Q: What does r²SCAN+rVV10 give for (001)-oriented polar orthorhombic Hf0.5Zr0.5O2 (space group Pca2_1) between short-circuited oxygen-terminated RuO2(100) electrodes (8 cation planes thick, ordered alloy, rutile RuO2 strained to fit the film, abrupt single-domain model, polarization counted from cubic fluorite, polarized from bottom to top, with one O moved from the film's outermost layer into the electrode at the top interface, one per 79 Å², neutral cell) (remark: not checked against measurements; the moved atom left the layer that it was put in; the defect is spread over several sites; the film became distorted at an interface)?
A: The number of electrons that the defect gives the bottom electrode's own atoms (Bader) is 0.06, the number of electrons that the defect gives the top electrode's own atoms (Bader) is -0.13, the Bader charge of the moved O is -0.87 e and the depth of the moved O past the electrode's first metal plane is -0.35 Å.